[DFT (r2SCAN)] La2Co3NiSi4 (lanthanum cobalt nickel silicide) (C222), Zn(Co) center (site 1 of 3), on 1 of 9 sublattice sites (remark: doubtful): net magnetic moment of the simulation cell (spin only) = 9.368 μ_B
[r2SCAN+D3(BJ)-ATM] CsZnInP2 (cesium zinc indium phosphide) (C2/m): electron band mass = 0.39 mₑ
[HLE17] NaCuC2 (sodium copper carbide) (P4/mmm), (1 1 0) slab, 7.9 Å slab: calculated energy gap = 2.5 eV
[MACE-MPA-0 (machine-learned potential)] ZrCo6Si6 (zirconium cobalt silicide) (P6/mmm): lowest zone-center optical phonon frequency (negative if imaginary) = -46.05 cm-1